r²SCAN run on uncovered W(100) substrate, one impact of a neutral 25 eV He atom, incident along the normal, on a line that passes 1.36 Å from W at the top and 1.23 Å from W 1.5 Å below the top, slab at 0 K, at the moment of the greatest force on the projectile (remark: not checked against measurements; one trajectory, not a mean) finished: potential energy V (zero for the slab at rest with the projectile far away) = 16.02 eV
r²SCAN+rVV10 on r²SCAN geometries run on Br-passivated 2×1 Si(100) surface with each dimer atom capped by a single Br, one impact of a neutral 25 eV H atom, incident along the normal, aimed at a point 0.1 Å from the highest Si atom, on a line that passes 0.77 Å from Br 2.1 Å above the top and 0.10 Å from Si at the top, slab at 0 K, at the moment of the greatest force on the projectile (remark: not checked against measurements; one trajectory, not a mean) finished: potential energy V (zero for the slab at rest with the projectile far away) = 16.83 eV
r²SCAN+rVV10 on r²SCAN geometries run on uncovered Pt(111) substrate, one impact of a neutral 6.8 eV Xe atom, θ_i = 45° from the normal, impact parameters b_1 = 1.59 Å and b_2 = 1.69 Å (both top-layer Pt), T_s = 0 K, at F_max on the projectile (remark: not checked against measurements; one trajectory, not a mean) finished: potential energy V (zero for the slab at rest with the projectile far away) = 2.10 eV